First-principles data

| formula | space group | method | maximum phonon wavenumber [cm^-1] | highest LO phonon frequency at Γ [cm^-1] | average phonon frequency ⟨ω⟩ [cm^-1] | θD (from mean phonon frequency) [K] | widest gap in the phonon density of states [cm^-1] | zero-point energy (ZPE) [meV per atom] |
|---|---|---|---|---|---|---|---|---|
| ZnIn2TeS3 | P2/m, monoclinic | r²SCAN+rVV10 | 362 | 361 | 173 | 332 | 24 | 32.2 |